DFT-r2SCAN predicts that Ba<sub>3</sub>SrAu<sub>3</sub> in P2<sub>1</sub>/m, No. 11 has a Fermi-level density of states g(E<sub>F</sub>) in the presence of SOC of 0.67 per eV per atom. DFT-r2SCAN predicts that Li2InSn in Pmmn has a width of the hyperbolic frequency range of 0.00 eV and an average interband ε₂ between 800 and 2500 nm of 43. DFT-r2SCAN predicts that SrRuPdGe<sub>2</sub> in I-4m2, No. 119 has a C<sub>abs</sub>/V of a small sphere in water (400–700 nm) of 16 μm²/μm³ and a C<sub>abs</sub>/V of a small sphere in water (700–1350 nm) of 7.2 μm²/μm³. DFT-r2SCAN predicts that Re<sub>2</sub>C in P6<sub>3</sub>/mmc, No. 194 has a Bader volume averaged over Re sites of 13.1 Å³ and a Bader volume averaged over C sites of 8.3 Å³. r²SCAN+SOC predicts that KCaScBr<sub>6</sub> in P-31c, No. 163 has a hole-band spin splitting of 0.00 meV, a valence-band spin-splitting coefficient α of 0.00 eV Å, a spin splitting of the conduction band of 0.00 meV and a conduction-band spin-splitting constant α of 0.00 eV Å. DFT-r2SCAN predicts that ZnPt<sub>3</sub>O<sub>6</sub> in Cmmm, No. 65 has a bulk-to-shear modulus ratio of 3.23, a longitudinal sound velocity of 5.31 km/s, a transverse wave speed c<sub>T</sub> of 2.49 km/s, a Debye velocity of 2.80 km/s, a Debye temp. of 373 K and a minimum phonon thermal conductivity of 1.1 W m-1 K-1. DFT-r2SCAN predicts that Y<sub>3</sub>CoC<sub>4</sub> in P-1, No. 2 has a cell volume per atom of 14.4 Å3/atom. DFT-r2SCAN gives BaLaIrO<sub>6</sub> in P312, No. 149 an average iridium spin moment with its induced spin polarisation included of 1.98 μ_B.